DFT results

1. M-type LuTaO4 in C2/c, Ru substituting for Lu, 1 in 4: r2SCAN meta-GGA substitution energy 9.67 eV
2. MgYAu2 in Fm-3m, In substituting for Au, 1 in 16: r²SCAN+rVV10 substitution energy 0.68 eV
3. Sr2HFCl2 in P-4m2, Br substituting for Cl, 1 in 16: optB88-vdW substitution energy 0.51 eV
4. beta-ZnMoO4, Ir atom occupying a Zn lattice site (Ir_Zn), 1-in-4 replacement: BEEF-vdW (remark: doubtful: it includes the strain energy of another functional's geometry) substitution energy 3.40 eV
5. RuIr2Si2 in P-3m1, Au substituting for Ir, 1 in 12: r2SCAN meta-GGA substitution energy 0.88 eV
6. cubic MgPtAgGa in F-43m, Li atom occupying a Mg lattice site (Li_Mg), 1-in-8 replacement: r²SCAN+SOC (remark: doubtful: it includes the strain energy of another functional's geometry) substitution energy -0.06 eV
7. Ba3Ag8Ga3 in P-1, Ca substituting for Ba (17-fold site), 1 in 6: HSE06 hybrid DFT substitution energy -0.18 eV
8. orthorhombic BaCu3O4 in Cmmm, Al atom occupying a Cu lattice site (Al_Cu) (site 2 of 2), 1-in-12 replacement: r2SCAN meta-GGA (remark: doubtful: it includes the strain energy of another functional's geometry) substitution energy -5.57 eV
9. hexagonal CaSb in P-62m, Si atom occupying a Sb lattice site (Si_Sb) (site 2 of 2), 1-in-18 replacement: PET-OMAD-S (machine-learned potential) (remark: doubtful) substitution energy 1.60 eV
10. cubic Cu3AsS4 in P-43m, Bi atom occupying an As lattice site (Bi_As), 1-in-4 replacement: r²SCAN+D4 (remark: doubtful: it includes the strain energy of another functional's geometry) substitution energy -0.13 eV
11. 4H-SnS2 in P63mc, Mn atom occupying a Sn lattice site (Mn_Sn), 1-in-18 replacement: rVV10 substitution energy -0.24 eV
12. Ti6Ir7Al16 in Fm-3m, Hg substituting for Al (13-fold site), 1 in 16: AM05 (remark: doubtful: it includes the strain energy of another functional's geometry) substitution energy 2.13 eV
13. triclinic CuWO4, Se atom occupying a W lattice site (Se_W), 1-in-4 replacement: r2SCAN meta-GGA (remark: not the ground state) substitution energy 7.71 eV
14. hexagonal BaSi2 in P6/mmm, Au atom occupying a Si lattice site (Au_Si), 1-in-24 replacement: HSE06 hybrid DFT (remark: doubtful: the cells may differ in a second way, such as a distortion that only some of them made, so their differences needn't come from the stated change) substitution energy -1.87 eV
15. cubic Nb15Rh in Pm-3m, Zr atom occupying a Nb lattice site (Zr_Nb) (site 4 of 4), 1-in-30 replacement: PET-MAD-S 1.6 (machine-learned potential) substitution energy 0.10 eV
16. β-SeO2, Sn atom occupying a Se lattice site (Sn_Se) (site 1 of 2), 1-in-16 replacement: r²SCAN+D3(BJ)-ATM substitution energy -2.25 eV
17. monoclinic Bi2Sb2STe5 in Cm, As atom occupying a Te lattice site (As_Te) (site 5 of 5), 1-in-15 replacement: HSE06+D3(BJ) (remark: doubtful: it includes the strain energy of another functional's geometry) substitution energy 0.83 eV
18. tetragonal AuZn4Ga in P4/mmm, Si atom occupying a Ga lattice site (Si_Ga), 1-in-4 replacement: r²SCAN-L (remark: doubtful: it includes the strain energy of another functional's geometry) substitution energy 0.67 eV
19. orthorhombic InVO4 in Cmcm, Ir atom occupying an In lattice site (Ir_In), 1-in-6 replacement: GGA-PBEsol substitution energy 2.79 eV
20. triclinic Ga2PSb in P1, Al atom occupying a Ga lattice site (Al_Ga) (site 4 of 6), 1-in-12 replacement: GGA-PBEsol substitution energy -0.16 eV
21. trigonal Hf5S2Se6Te2 in P3m1, P atom occupying a Te lattice site (P_Te) (site 1 of 2), 1-in-6 replacement: r²SCAN+D3(BJ) substitution energy 1.05 eV
22. BaLa2RuO6 in R-3, Hf substituting for La, 1 in 8: GGA-PBEsol (remark: doubtful) substitution energy -0.07 eV
23. SrLa2SnO6 in P21/c, Al substituting for Sn, 1 in 4: r²SCAN+rVV10 (remark: doubtful: it includes the strain energy of another functional's geometry) substitution energy -1.22 eV
24. CuAl2-type Cr2B, Cl atom occupying a B lattice site (Cl_B), 1-in-8 replacement: SevenNet-0 (machine-learned potential) substitution energy 6.78 eV